{"compound": "rock-salt germanium telluride", "method": "B3LYP", "remark": "doubtful: the step to a band edge, which was taken from another method's bands, may not hold here", "calculated band gap Eg [eV]": 0.94, "experiment": "GeTe (R3m): optical gap 0.8 eV (crystalline, approximate absorption edge, probably Burstein-shifted above the true gap)"}